Simulation summary

film of BaNbO₃(100) [Pm-3m] on Ti₄O₅(001) [I4/m] / r2SCAN+rVV10 / work of separation 3.21 J/m² / shortest distance across 1.97 Å / contact potential 0.46 eV
film of ScAl₃C₃(0001) [P6₃/mmc] on KTbS₂(0001) [R-3m] / r2SCAN+rVV10 / work of separation 1.38 J/m² / shortest distance across 2.78 Å / interface dipole 2.65 eV
film of ZrSiSe(001) [P4/nmm] on PbS(100) [Fm-3m] / r2SCAN+rVV10 (remark: this method failed a lab check: work of separation) / work of separation 0.39 J/m²
P63mc MoN(11-20) on Pcca BiGaO3(010) / r2SCAN+rVV10 (remark: this method failed a lab check: work of separation) / work of separation 1.33 J/m²